We ran r2SCAN+rVV10 on the short-circuited W(110)/Pca2_1-ZrO₂(001)/W(110) heterostructure (8 cation planes thick, bcc W strained to fit the film, abrupt single-domain model, polarization counted from cubic fluorite, polarized from bottom to top, with one O moved from the film's outermost layer into the electrode at the bottom interface, one per 80 Å², neutral cell) (remark: this method missed its lab check) and found that its ΔE for O transfer (film → electrode) is 2.75 eV.